First-principles data

r2SCAN+rVV10 on rescaled r2SCAN geometries predicts that O trapped at a vacancy of Si in CoSi2 in Fm-3m (O next to 1 Si and 2 Co) (remark: not checked against measurements) has a binding energy Eb between the vacancy and the O interstitial (zero-point vibrations omitted, positive if binding is favourable) of 0.42 eV and an Eb(O–vacancy) for interstitial O (positive = bound, incl. r²SCAN ZPE) of 0.41 eV.
DFT-r2SCAN gives O at a vacancy trap on the Si sublattice of titanium carbosilicide in P63/mmc (oxygen with 3 Ti in its first coordination shell) (remark: not checked against measurements; the lowest interstitial has a host atom off its site, which may take a high barrier to reach) a binding energy Eb between the vacancy and the O interstitial (zero-point vibrations omitted, positive if binding is favourable) of 1.30 eV and a binding energy Eb between the vacancy and the O interstitial (zero-point vibrations included, positive if binding is favourable) of 1.30 eV.